Bi2SbSe3 (P3m1), on the lattice of Bi2SbTe3 by PBE+D3(BJ) -> density of states N(E) averaged over approximately EF ± 0.4 eV 0.143 states/eV per atom